DFT results

Sc2CrZnC (P4/mmm, no. 123)
functional: r2SCAN + SOC
orbital moments (spins along c, Cr): -0.009 μB
orbital moments (spins along a, Cr): -0.017 μB

FeScO3 (P63/mmc, no. 194)
functional: r2SCAN + SOC
orbital moments (spins along c, Fe): 0.016 μB
orbital moments (spins along [120], Fe): 0.016 μB

LaCuON (P4/nmm)
functional: r2SCAN + SOC
orbital moments (spins along c, N): -0.011 μB

FeCo6Ga (P-6m2, no. 187)
functional: r2SCAN + SOC
orbital moments (spins along c, Fe): 0.062 μB
orbital moments (spins along a, Fe): 0.063 μB

Cs2CrSe2S (C2/c, no. 15)
functional: r2SCAN + SOC
orbital moments (spins along b, Cr): -0.007 μB
orbital moments (spins along b, Se): 0.010 μB
orbital moments (spins along b, S): 0.008 μB
orbital moments (spins along [203], Cr): -0.013 μB
orbital moments (spins along [203], Se): 0.008 μB
orbital moments (spins along [203], S): -0.003 μB

Mg3MnRh3 (R-3m, no. 166)
functional: r2SCAN + SOC
orbital moments (spins along [−0.43 −0.87 1], Mn): 0.018 μB
orbital moments (spins along [−0.43 −0.87 1], Rh): -0.006 μB
orbital moments (spins along [0.30 0.59 1], Mn): 0.023 μB
orbital moments (spins along [0.30 0.59 1], Rh): -0.002 μB

Co3Ru (I4/mmm, no. 139)
functional: r2SCAN + SOC
orbital moments (spins along c, Ru): 0.037 μB
orbital moments (spins along a, Ru): 0.040 μB

Mg2MnTiN4 (P2/m)
functional: r2SCAN + SOC
orbital moments (spins along b, Mn): -0.009 μB
orbital moments (spins along [0.08 0 1], Mn): -0.011 μB